Calculated properties

| compound | space group | case | method | remark | result | lab value |
|---|---|---|---|---|---|---|
| Zr5Zn2Al | I4/mmm | - | HSE | without LO-TO splitting | highest optical phonon frequency at Γ 251 cm-1 | - |
| KRuBi₂O₆ | R3, #146 | under biaxial strain of -2.4% in the (0001) plane | GGA-PBEsol | - | reflectance at 589 nm 19.92 %; real refractive index (589 nm) 2.233; extinction coefficient at 589 nm 0.838; real refractive index (193 nm) 1.849; extinction coefficient at 193 nm 1.786 | - |
| PdAl₂F₅ | P4/mmm, #123 | - | vdW-DF-cx | doubtful: it includes the strain energy of another functional's geometry | formation enthalpy -1.29 eV atom⁻¹ | - |
| Mg5Pd4Co | P4/mmm | - | HSE | doubtful: it includes the strain energy of another functional's geometry | formation enthalpy -0.62 eV atom⁻¹ | - |
| Ta4AlSn | I422 | - | MACE-MPA-0 (machine-learned potential) | - | G_VRH 68.48 GPa; E_VRH 187.0 GPa; elastic stiffness constant C11 311.7 GPa; elastic stiffness constant C12 211.3 GPa; elastic stiffness constant C13 177.0 GPa; elastic stiffness constant C33 334.9 GPa | - |
| wurtzite CdSe | - | - | MACE-MPA-0 (machine-learned potential) | doubtful: it includes the strain energy of another functional's geometry | formation enthalpy -0.63 eV atom⁻¹ | formation enthalpy -136 kJ/mol |
| BiAlH₆ | Fm-3m, #225 | - | HSE | - | theoretical VBM–CBM gap 0.00 eV | - |
| CdH₂F₄ | Fddd, #70 | - | EV93 | doubtful | hole conductivity effective mass (directional harmonic mean) 6.336 mₑ | - |
| SnGeSi₄ | P3m1, #156 | - | DFT-LDA | - | formation enthalpy 0.09 eV atom⁻¹ | - |
| C₃H₁₂BN | R3m, #160 | - | SCAN+rVV10 | - | electron effective mass 1.55 mₑ | - |
| CS2 | Pbcn | at 1 GPa | HISS | - | theoretical Eg^dir 4.103 eV; hole conductivity effective mass (directional harmonic mean) 0.983 mₑ | - |
| CdInGaGeN₄ | I-4, #82 | uniaxially strained by -1% along [100] | MS0 | - | mean atomic volume 13.2 Å^3/atom | - |
| FePd₂Co₂Pt₄ | Cm, #8 | - | GGA-PBEsol | - | formation enthalpy -0.08 eV atom⁻¹ | - |
| K₅CuO₂Te | P4/mmm, #123 | - | GGA-PBEsol | - | theoretical Eg^dir 1.170 eV | - |
| ZrPt₂Se₃Te₃ | P3m1, #156 | - | r2SCAN+D3(BJ) | - | elastic stiffness constant C33 34.91 GPa; elastic stiffness constant C44 24.11 GPa; ν_VRH 0.227 | - |
| Sr₂Te₃ | P-1, #2 | - | AM05 | - | mean atomic volume 36.8 Å^3/atom | - |
| TaNbPt | P4/nmm, #129 | - | MS-B86bl | - | D(E) averaged from about 0.2 eV below to about 0.2 eV above EF 0.765 states/eV per atom | - |
| Al₂Nb₂C₃ | C2/m, #12 | - | PET-MAD-S 1.6 (machine-learned potential) | without LO-TO splitting | highest optical phonon frequency at Γ 744 cm-1 | - |
| IrPd₂Ge₄ | P-1, #2 | uniaxially strained by -2% along [001] | r²SCAN | - | maximum distance from Ge to its first-shell neighbors 2.647 Å; mean lateral strain ε_lat 0.956 % | - |
| Zr2NiSi3 | Fmmm | - | GGA-PBEsol | - | mean atomic volume 15.6 Å^3/atom | - |
| V₂Se₃SH₂ | Cm, #8 | - | HSE06+D3 | - | total-energy difference E − E(ordered Pm) -0.930 meV per atom | - |
| Hf₂RuPdBi₂ | I-42d, #122 | - | PET-MAD-S 1.6 (machine-learned potential) | - | G_VRH 40.82 GPa; E_VRH 110.6 GPa; elastic stiffness constant C11 180.8 GPa; elastic stiffness constant C12 99.82 GPa; elastic stiffness constant C13 97.57 GPa; elastic stiffness constant C33 189.6 GPa | - |
| NaScW2O8 | P-3m1 | - | MS0 | - | theoretical Eg^dir 4.539 eV | - |
| Bi₂MnAlO₆ | P4/mmm, #123 | - | GGA-PBEsol | - | D(E) averaged from about 0.2 eV below to about 0.2 eV above EF 0.373 states/eV per atom; spin polarization near the Fermi level -62.46 %; highest spin moment of any atom 2.774 μ_B | - |